{"formula": "silanol-terminated SiO2 (α-cristobalite, (101) face) with 4.9 single ≡Si–OH sites per nm²", "case": "N atom (in CH6AlN2; bonded to H, N and Al; accepting an H bond from O) of the adsorbed product of the step O-AlMe2* + N2H4 → O-AlMe(NHNH2)* + CH4 (earlier: AlMe3 monomer binds at O-H and loses Me as CH4), θ = 0.61 nm⁻²", "xc": "PBEsol ΔSCF on r2SCAN+rVV10 geometries", "remark": "its lab check passed, but had no case like this; the product may have lower forms", "core-level N 1s binding energy (from the vacuum level of the adsorbate-free surface, calibrated to one measured line) [eV]": 405.13}
{"formula": "amorphous mixed oxide of indium, gallium and zinc in the atomic proportions 2:1:3", "case": "Zn atom (bonded to 4 O at 1.98 to 2.06 Å), no defects, quench #3", "xc": "LAK on r2SCAN geometries", "remark": "such values missed their lab check; a learned potential made the glass", "quadrupole coupling C_Q of ⁶⁷Zn [MHz]": -19.4}
{"formula": "Pb2ZrTiO6", "sg": "R3m, rhombohedral", "case": "K_{Pb}, at the 3a Wyckoff position with 9 O nearest neighbours, average distance 2.77 Å", "xc": "HSE06", "remark": "this charge state isn't settled", "distance from the K atom to its nearest neighbour, O (charge +3) [Å]": 2.69, "displacement of the K atom from the lattice site (charge +3) [Å]": 0.41, "distance from the K atom to its nearest neighbour, O (charge -1) [Å]": 2.81, "displacement of the K atom from the lattice site (charge -1) [Å]": 0.35}
{"formula": "4H-SiC", "case": "Al_{C}, at the k site of C, total magnetic moment 0 μ_B for q = +5 and 1 μ_B for q = +4", "xc": "HSE06", "remark": "it has rearranged away from the named sites; an unsure charge correction; such values missed their lab check", "relaxation energy (charge +5, from the geometry of charge +4) [eV]": 0.45, "Huang Rhys factor (charge +5, from the geometry of charge +4)": 7.8, "effective phonon energy (charge +5, along the +5/+4 configuration coordinate) [meV]": 51, "relaxation energy (charge +4, from the geometry of charge +5) [eV]": 0.44, "Huang Rhys factor (charge +4, from the geometry of charge +5)": 7.7, "effective phonon energy (charge +4, along the +5/+4 configuration coordinate) [meV]": 51}
{"formula": "non-crystalline In-Ga oxide of metal composition In:Ga = 1:2", "case": "O atom (neighbours Ga at 1.82 Å (which has 4 O), In at 2.21 Å (7 O), In at 2.22 Å (5 O); 2.97 Å from the defect) at an O vacancy (charge 0; the missing O was bonded to 1 In and 2 Ga; nearest metals In at 1.7 Å, Ga at 1.8 Å, Ga at 2.8 Å, Ga at 3.1 Å and In at 3.3 Å), 1 eV broadening applied, energy calibrant: measured ZnO peak", "xc": "LAK with a full core hole on r2SCAN geometries", "remark": "such values missed their lab check; a learned potential made the glass; includes a lasting rearrangement of the glass", "peak energy of the O K-edge absorption (5th of 6 peaks) [eV]": 543.5, "peak energy of the O K-edge absorption (6th of 6 peaks) [eV]": 545.5}
{"formula": "hydroxylated cubic bixbyite In2O3(111) (3.4 bridging OH/nm²)", "case": "adsorbed product of the step OH* + AcOH → OAc* + H2O, θ = 0.56 nm⁻²", "xc": "r2SCAN on r2SCAN+rVV10 geometries", "remark": "the product may have lower forms", "shift of the vacuum level by the adsorbate (relative to the adsorbate-free surface) [eV]": 0.04}
{"formula": "the aqueous oxidation of the In-P bond of In(OH)2(H2O)-PH2 (a cluster model of InP) by H2O2", "case": "6 further explicit waters, etchant at 1 mol/L, multistep oxidation", "xc": "ωB97M-V/SMD//B3LYP-D4", "remark": "this method missed its lab check; probably too high, as this functional overestimates saddles with a long O-O bond; the metal has fewer neighbors than in many solids, so may react far more easily than its film; the metal may hold too few waters; ωB97M-V's barriers on metals are below measured ones", "Gibbs energy barrier at 25 °C (largest rise from the reactants or any minimum reached first) [kJ/mol]": 123.3, "log10 of the Eyring rate per bond in s⁻¹ (25 °C, 1 mol/L of etchant)": -8.8}
{"formula": "aqueous cleavage of the Si-As bond of SiH2(OH)-AsH2 (a cluster model of arsenic-doped silicon) by OH⁻ with N(CH3)4⁺", "case": "with 3 extra water molecules treated explicitly, 1 mol L⁻¹ preassembled etchant, via an associative pathway", "xc": "ωB97M-V/SMD//B3LYP-D4", "remark": "this method missed its lab check", "Gibbs energy barrier at 25 °C (largest rise from the reactants or any minimum reached first) [kJ/mol]": 59.8, "log10 of the Eyring rate per bond in s⁻¹ (25 °C, 1 mol/L of preassociated etchant)": 2.3}
{"formula": "amorphous In-Ga-Zn oxide (In:Ga:Zn = 3:2:1)", "case": "In atom (bonded to 5 O; 3.94 Å from the defect) at an O vacancy holding one H (charge -1; as H on metal; the missing O was bonded to 2 In, 1 Ga and 1 Zn; nearest metals Ga at 1.6 Å, In at 2.1 Å, In at 2.2 Å, Zn at 2.9 Å and Zn at 3.0 Å)", "xc": "LAK on r2SCAN geometries", "remark": "such values missed their lab check, which had only other elements; a learned potential made the glass; it may ionize in a larger cell; metals trap two of the electrons, and in HSE06 such forms are almost never as stable as charge +1", "quadrupole coupling C_Q of ¹¹⁵In [MHz]": 194}
{"formula": "initially bare Rh(111), after adsorbing 24.1 F per nm²", "case": "0.75 nm² cell", "xc": "RPBE//r2SCAN+rVV10", "remark": "a rebuilt layer, which a real surface needn't reach; r2SCAN+rVV10 missed its lab check on level shifts; r2SCAN+rVV10's magnetism here may be an artefact", "work function [eV]": 7.87, "change in work function from the unmodified surface [eV]": 2.88}
{"formula": "Si3H8(a) → SiH3SiHSiH3(a) + H(a) on Si-terminated Mo3Si(110) predosed to a coverage of 5.9 I atoms/nm²", "case": "A = 1.35 nm²", "xc": "optB88-vdW//rev-vdW-DF2", "remark": "the same calculation in rev-vdW-DF2 missed its lab check on clean surfaces' barriers; the layer rearranges into a higher form than its reference, and a lower one may exist; it binds differently on the clean surface", "energy of the transition state less that on the clean surface, both relative to the gas [eV]": 2.24}
{"formula": "interstitial H in a non-crystalline In-Hf-Zn mixed oxide (In:Hf:Zn = 3:1:2 by moles of metal)", "case": "realization no. 4 of the 145-atom cell", "xc": "HISS", "remark": "a learned potential made the glass; not checked against measurements", "transition level below conduction band (+1/-1, between each charge's most stable site, counting only the hydride at -1) [eV]": -0.19, "transition level below conduction band (+1/-1, between each charge's most stable site) [eV]": -0.12}
{"formula": "bilayer of boron phosphide on MoSSe (S-Mo-Se from the bottom) in AbA Ac stacking", "case": "sites labeled bottom to top, uppercase for anions and lowercase for cations, strained to the same lattice parameter", "xc": "LDA", "remark": "not checked against measurements", "energy relative to AbA Ba stacking [meV per unit cell]": 26.59, "interlayer spacing between the facing atomic planes [Å]": 3.722, "electrostatic potential step (vacuum above minus below) [mV]": 826.9}
{"formula": "the aqueous cleavage of the Si-O bond of SiF3-OSiH3 (a cluster model of SiO2) by acid hydrolysis with H3O⁺", "case": "2 further explicit waters, etchant at 1 mol/L, associative path", "xc": "r2SCAN-D4/SMD//B3LYP-D4", "remark": "this method missed its lab check; probably too high, as the hydronium must stay beside the bond", "Gibbs energy of the reactant complex relative to the separated reactants (25 °C) [kJ/mol]": 28.4, "Gibbs energy of the first intermediate relative to the separated reactants (adduct, 25 °C) [kJ/mol]": 56.0, "Gibbs energy of the second transition state relative to the separated reactants (2 H transfers, 25 °C) [kJ/mol]": 60.0, "Gibbs energy of the second intermediate relative to the separated reactants (adduct, 25 °C) [kJ/mol]": 62.4, "Gibbs energy of the product complex relative to the separated reactants (25 °C) [kJ/mol]": 45.8}
{"formula": "amorphous In-Ga-Zn oxide (In:Ga:Zn = 1:3:6)", "case": "metal with a share of the trapped electrons at an O vacancy (charge 0)", "xc": "HSE06 on r2SCAN geometries", "remark": "such values missed their lab check; a learned potential made the glass; some sites may ionize in a larger cell; some sites include a lasting rearrangement of the glass", "size of the quadrupole coupling C_Q of ⁶⁷Zn (mean over 24 sites where that is Zn) [MHz]": 22.0, "size of the quadrupole coupling C_Q of ⁶⁷Zn (lowest of 24 sites where that is Zn) [MHz]": 9.9, "size of the quadrupole coupling C_Q of ⁶⁷Zn (highest of 24 sites where that is Zn) [MHz]": 51.1, "scatter (1σ) of the size of the quadrupole coupling C_Q of ⁶⁷Zn (over 24 sites where that is Zn) [MHz]": 10.3, "size of the quadrupole coupling C_Q of ⁷¹Ga (mean over 31 sites where that is Ga) [MHz]": 21.0, "size of the quadrupole coupling C_Q of ⁷¹Ga (lowest of 31 sites where that is Ga) [MHz]": 5.7}
{"formula": "CdTe", "case": "V_{Cd}–I_{Te} pair, charge -1, atom: I with 3 Cd at 2.98 Å, part of the defect", "xc": "r²SCAN", "Bader charge of I (ground state) [e]": -0.46}
{"formula": "In/Au(100), single adatom at a close-packed step", "xc": "transition-state theory on RPBE with r2SCAN+rVV10's prefactor", "remark": "the same calculation in r2SCAN+rVV10 missed its lab check on barriers; the prefactor is assumed, and may be tenfold off", "rate per path of descending the step by exchange (25 °C) [s⁻¹]": 2.8e+06, "rate per path of descending the step by exchange (100 °C) [s⁻¹]": 4.5e+07, "rate per path of descending the step by exchange (250 °C) [s⁻¹]": 1.1e+09, "rate per path of descending the step by exchange (400 °C) [s⁻¹]": 6.3e+09}
{"formula": "free-standing (100) slab of polar orthorhombic (Pca21) ZrO2 with 6 cation layers", "case": "c as the polar axis, adsorbate-free 1×2 supercell of area 51 Å² containing 2 Sc_Zr and 1 V_O, dopants in the first cation layer from the surface", "xc": "r2SCAN+rVV10", "remark": "not checked against measurements; the doped film is only metastable; the k-mesh can miss a band edge", "ionisation energy (face near the dopants) [eV]": 7.31, "ionisation energy (far face) [eV]": 7.58, "electron affinity (face near the dopants) [eV]": 3.30, "electron affinity (far face) [eV]": 3.57, "calculated band gap (counting any surface states) [eV]": 4.01}
{"formula": "non-crystalline In-Ga oxide of metal composition In:Ga = 1:1", "case": "O atom (bonded to 3 In and 1 Ga; 3.79 Å from the defect) at interstitial H (charge +1; as a hydroxyl; nearest metals In at 2.5 Å, In at 2.6 Å, In at 2.7 Å, Ga at 2.8 Å and Ga at 2.8 Å)", "xc": "r²SCAN", "remark": "not checked against measurements; a learned potential made the glass; includes a lasting rearrangement of the glass; without the cell's charged background, about 0.2 eV higher per unit of positive charge; with the core hole its sign may differ", "initial-state O 1s binding-energy shift (relative to its element's mean in the defect-free film) [eV]": 0.38, "initial-state O 1s binding-energy shift (relative to the same atom without the defect) [eV]": 0.02}
{"formula": "gaseous RhF5", "case": "name: rhodium pentafluoride", "xc": "G0W0@ωB97X-D3(BJ)//ωB97X-D3(BJ)", "remark": "not checked against measurements", "binding energy of occupied level 19 (counted from the highest, with levels of like energy grouped) [eV]": 36.1, "binding energy of occupied level 20 (counted from the highest, with levels of like energy grouped) [eV]": 36.7, "binding energy of occupied level 21 (counted from the highest, with levels of like energy grouped) [eV]": 37.7}
{"formula": "a 4-atom Au cluster on W(110), with half a layer of O in threefold hollows (2×1)", "case": "lowest form found, unreacted with the surface", "xc": "PBEsol", "remark": "the same calculation in r2SCAN+rVV10 missed its lab check; a larger cell may hold a lower, longer shape", "binding energy per atom against isolated adatoms (positive if bound) [eV]": 0.02, "energy to detach one atom as an isolated adatom [eV]": -0.44, "energy per atom relative to the bulk metal [eV]": 0.32, "binding energy per atom against free atoms (positive if bound) [eV]": 3.41, "energy to split into adsorbed clusters of 2 and 2 atoms [eV]": -0.32}
{"formula": "fluorinated α-Al2O3(0001), with 10.2 F per nm²", "case": "ligand transfer F* + Ga(NMe2)3 → NMe2* + GaF(NMe2)2, which hands NMe2 to a top Al atom (originally bonded to 2 O and 2 F), 1.37 nm² cell", "xc": "HSE06-D3(BJ)//r2SCAN+rVV10", "remark": "not checked against measurements; the starting site has a lower form", "adsorption energy before reaction (negative if bound) [eV]": -2.30, "reaction energy (from the separated reactants to the separated products) [eV]": -0.01, "reaction energy (from the separated reactants to the adsorbed products, before desorption) [eV]": -1.86, "desorption energy of the gaseous product [eV]": 1.85}
{"formula": "m-ZrO2", "case": "Sr_{Zr}, charge -1, spin 1/2, about C1 symmetry, nucleus: Sr with 7 O at 2.29 to 2.49 Å, part of the defect, 2.38 Å from the atom with the most spin", "xc": "PBEsol on HSE06 geometries", "remark": "this charge is never the stable one; the isotropic part lacks core polarization", "isotropic ⁸⁷Sr hyperfine coupling a [MHz]": -13.6, "axial ⁸⁷Sr hyperfine coupling b (A∥ = a + 2b) [MHz]": -5.62}
{"formula": "near-interface V_As in a pseudomorphic In0.5Ga0.5P/GaAs(001) heterostructure", "case": "4.9 Å into the GaAs from interface 1, site bonded to 4 Ga", "xc": "r²SCAN", "remark": "one site in one model; shallow levels aren't counted; the defect moves or rebonds away from this site", "stable charge with the Fermi level at the VBM of GaAs [e]": 1, "stable charge with the Fermi level at the CBM of GaAs [e]": -3}
{"formula": "Si(111) slab bearing a single chemisorbed OH on every top-layer atom", "case": "band of the O-H stretch of hydrogen-bonded OH bonded to Si (one mode per cell) at the reacting site after the step O-H* + HfCl4 → O-HfCl3* + HCl, simulation cell of 1.2 nm²", "xc": "r2SCAN+rVV10", "remark": "an idealized termination; the product may have lower forms", "mean length of the stretching bonds [Å]": 0.974, "Cartesian force constant between the bond's two atoms (along the bond) [eV/Å²]": 43.8, "hydrogen-bond length from H to Cl [Å]": 2.30}
{"formula": "N diffusion within the Σ5 symmetric tilt grain boundary with (310) boundary plane and [001] tilt axis in fcc Ir", "xc": "r²SCAN", "remark": "this method missed its lab check", "segregation energy from its most stable site in bulk Ir (negative if bound) [eV]": -1.52}
{"formula": "amorphous mixed oxide of indium, gallium and zinc in the atomic proportions 1:2:1", "case": "Ga atom (bonded to 4 O; 2.00 Å from the defect) at an O vacancy (charge +2; the missing O was bonded to 1 In and 2 Ga; nearest metals Ga at 2.0 Å, In at 2.4 Å, Ga at 3.0 Å, Ga at 3.1 Å and Ga at 3.2 Å)", "xc": "r²SCAN", "remark": "such values missed their lab check; a learned potential made the glass", "quadrupole coupling C_Q of ⁷¹Ga [MHz]": -19.4, "field-gradient asymmetry η": 0.88}
{"formula": "β-Ga2O3", "sg": "C2/m", "case": "Be on Ga's site next to Cl on O's site, charge 0, on the Ga site with 4 O at 1.84 to 1.87 Å and the O site with 3 Ga at 1.84 to 1.94 Å", "xc": "r²SCAN", "remark": "such values missed their lab check", "initial-state O 1s binding-energy shift from the perfect crystal (mean over 3 atoms 2.1 Å from the defect's centre) [eV]": -0.49, "initial-state O 1s binding-energy shift from the perfect crystal (one atom 3.0 Å from the defect's centre) [eV]": -0.08, "initial-state O 1s binding-energy shift from the perfect crystal (one atom 3.1 Å from the defect's centre) [eV]": -0.08, "initial-state O 1s binding-energy shift from the perfect crystal (one atom 3.8 Å from the defect's centre) [eV]": 0.31, "initial-state O 1s binding-energy shift from the perfect crystal (mean over 2 atoms 3.9 Å from the defect's centre) [eV]": 0.10, "initial-state O 1s binding-energy shift from the perfect crystal (mean over 2 atoms 4.0 Å from the defect's centre) [eV]": -0.08}
{"formula": "zircon-type HfSiO4", "case": "Y_{Hf}–Y_{Hf} pair, ground-state structure at each charge state q", "xc": "HSEsol", "remark": "not checked against measurements", "relaxation volume (charge 0) [Å³]": 17.8}
{"formula": "polar orthorhombic (Pca21) HfO2 with Al on 6.25% of the cation sites and Ta on 6.25% of the cation sites", "case": "(001) film at 0% biaxial strain, one quasi-random Hf28Al2Ta2O64 cell, uniform polarization reversal through the tetragonal structure", "xc": "LDA", "remark": "the same calculation in r2SCAN+rVV10 missed its lab check; the tetragonal structure is distorted; real films switch at far lower fields", "intrinsic coercive field from the path's steepest slope (forward) [MV/cm]": 13.2, "intrinsic coercive field from the path's steepest slope (backward) [MV/cm]": 16.4}
{"formula": "hexagonal La2O3(0001) + 11.6 HCl/nm² (adsorbed on the bare surface)", "case": "reaction HCl(g) → HCl(surface, split or whole), cell area 1.20 nm²", "xc": "r2SCAN+rVV10", "remark": "not checked against measurements; a rebuilt layer, which a real surface needn't reach", "mean reaction energy (from zero up to this coverage) [eV]": -2.06, "mean reaction energy (from 7.5 per nm² up to this coverage) [eV]": -1.71}
{"formula": "Ni3Si", "sg": "Pm-3m", "case": "dissolved Al, rich limits set by the pure elements or spontaneous vacancies, ignoring other compounds", "xc": "RPBE on r2SCAN geometries", "remark": "the same calculation in r2SCAN missed its lab check; this route is in doubt", "equilibrium activation energy of diffusion by Ni vacancies, from its most stable site (Ni-rich) [eV]": 3.48, "equilibrium activation energy of diffusion by Ni vacancies, from its most stable site (Si-rich) [eV]": 1.65}